{"formula": "BaSr2Sn3O9", "sg": "P-3m1", "xc": "PBE+D3(BJ)", "remark": "doubtful: the cell and its end members may not have kept one structure", "mixing enthalpy with respect to Pm-3m BaSnO3 and Pm-3m SrSnO3 [meV atom⁻¹]": 1.070}